Calculated properties

Al2SeS, sheet, +3% biaxial strain in its plane by PET-MAD-S 1.6 (machine-learned potential) => energy relative to the unstrained cell 17.40 meV/atom, mean in-plane stress, positive in tension 2.975 N/m
tetragonal Sr$_2$SbCl in P4/mmm by SevenNet-l3i5 (machine-learned potential) => bulk modulus 26 GPa
BaSrHf2O6 in P4/mmm, +0.75% biaxial strain in the (001) plane by DFT-PBEsol (remark: doubtful) => energy relative to the unstrained cell 1.783 meV/atom
Ta5CrC3N3 in Imm2 by DFT-PBE => density of states within about 0.4 eV of the Fermi level 0.282 states/eV per atom
AlB2N2P in P3m1 by DFT-PBE (remark: doubtful: the gap is so narrow that the bands may be crossed or inverted) => computed smallest direct gap 1.481 eV
Pt8Ge3Si5 in Pm, +1% biaxial strain in the (001) plane by DFT-PBE => density of states within about 0.4 eV of the Fermi level 0.271 states/eV per atom, energy relative to the unstrained cell 1.944 meV/atom, mean in-plane stress, positive in tension 2.235 GPa
defect chalcopyrite Al$_2$CdS$_4$ in I$\bar{4}$ by DFT-PBE => lattice constant a 5.634 Å, lattice constant c 10.26 Å, density 3.005 g/cm³, mean distance to the nearest neighbour 2.316 Å; vs experiment: a = 5.564, c = 10.32 Å (defect chalcopyrite, 298 K), density = 3.06 g/cm³ (thiogallate)
cubic SnSi$_3$C$_4$ in P$\bar{4}$3m, -3.6% uniaxial strain along [111] by DFT-r2SCAN => energy relative to the unstrained cell 22.56 meV/atom, uniaxial stress, positive in tension -17.36 GPa
Sr3HfTiO7 in I4mm by PBE0 => computed band gap 4.09 eV
rhombohedral LuSF in R$\bar{3}$m by DFT-PBEsol => formation energy -2.92 eV per atom
trigonal NiCoRuSi$_6$ in P3m1 by DFT-PBE => density of states within about 0.2 eV of the Fermi level 0.347 states/eV per atom
PtGe in P63mc by LDA (VWN) => density of states within about 0.2 eV of the Fermi level 0.405 states/eV per atom
CoP in Fm-3m by LAK (remark: doubtful: it includes the strain energy of another functional's geometry) => formation energy 0.25 eV per atom; vs experiment: CoP (rhomb, Pnma): formation enthalpy = -125.5 kJ/mol (298 K)
tetragonal Au$_2$Ti in I4/mmm, +0.8% biaxial strain in the (001) plane by DFT-PBEsol (remark: without LO-TO splitting) => highest zone-center phonon 228 cm⁻¹
monoclinic Pt$_2$CoCa$_7$O$_{12}$ in C2 by PBE+U => volume 12.8 Å³ per atom
orthorhombic HfGeSi in F222 by PET-OMat-S (machine-learned potential) => volume 17.1 Å³ per atom